Computed values

According to r²SCAN+U+rVV10, RbCr₂F₁₂ (P1) has a magnetic moment of 0.07 μB per atom.